First-principles data

Task: estimate the PBEsol+DMFT result for TiPd$_2$Co in P4/mmm, no. 123.
Answer: largest local d moment surviving at long times in the paramagnet 0.687 Bohr magnetons, max. instantaneous d moment 1.618 Bohr magnetons and quasiparticle mass enhancement 1.921

Q: What does Hartree-Fock give for β-O in R$\bar{3}$m, no. 166?
A: The highest spin magnetic moment among all atomic sites is 0.908 Bohr magnetons.

Q: What does PET-OMat-S (machine-learned potential) give for RuRhCo$_6$ in Pmm2, no. 25 (+2% biaxial strain in (001), no Poisson relaxation)?
A: The E(ε) − E(0) is 12.81 meV/atom and the mean biaxial stress (tension positive) is 8.420 GPa.

Q: What does SevenNet-l3i5 (machine-learned potential) give for Mg2Hg2STe3 in R3m?
A: The elastic stiffness constant C$_{44}$ is 11.56 GPa, the isotropic Poisson ratio (VRH) is 0.335, the polycrystalline longitudinal sound velocity is 3.043 km/s, the transverse wave speed c$_T$ in a polycrystalline solid is 1.515 km/s and the elastic Debye temperature θ$_D$ is 157.7 K.

Task: estimate the DFT (PBEsol) result for Hg3Be4S3Te4 in R3m.
Answer: E$_f$ -0.27 eV per atom

Task: estimate the DFT (r2SCAN) result for CrMo$_2$C$_2$ in R$\bar{3}$m, no. 166.
Answer: magnetic moment 0.41 μB per atom

Task: estimate the hybrid DFT (HSE06) result for Cu2MoTaTi2 in P4mm.
Answer: electronic density of states near the Fermi level (within about 0.2 eV) 0.604 states/eV per atom

Task: estimate the SCAN result for CaCu$_2$GeSe$_4$ in I$\bar{4}$, no. 82.
Answer: calculated direct band gap 0.444 eV

Q: What does DFT (PBEsol) give for Y$_2$AlInN$_4$ in Cmmm, no. 65?
A: The volume is 12.8 Å³ per atom.

Q: What does MN15 give for ScPS$_4$ in P$\bar{1}$, no. 2 (-0.75% biaxial strain parallel to (001))?
A: The calculated direct band gap is 4.627 eV.

Q: What does EAM (force field) give for Co$_4$Ag$_3$ in R$\bar{3}$m, no. 166?
A: The elastic stiffness constant C$_{44}$ is 43.91 GPa, the isotropic Poisson ratio (VRH) is 0.349, the polycrystalline longitudinal sound velocity is 4.720 km/s, the transverse wave speed c$_T$ in a polycrystalline solid is 2.275 km/s and the elastic Debye temperature θ$_D$ is 316.8 K.

Task: estimate the MACE-MPA-0 (machine-learned potential) result for Co2Mn2Y in I4/mmm.
Answer: volume 15.5 Å³ per atom

Task: estimate the TASK result for HfPoSe$_4$ in P2/m, no. 10.
Answer: hole conductivity effective mass (directional harmonic mean) 0.453 mₑ

Q: What does DFT (PBEsol) give for CuAuSn in I4/mmm (+3.6% uniaxial strain along [100])?
A: The volume is 18.0 Å³ per atom.

Q: What does DFT (PBEsol) give for FeWSe4 in P2/c?
A: The average distance from the Fe site to its 6 nearest neighbors is 2.342 Å.

Task: estimate the DFT (r2SCAN) result for Ag$_3$Zn$_2$F$_7$ in I4/mmm, no. 139.
Answer: calculated bandgap energy 1.60 eV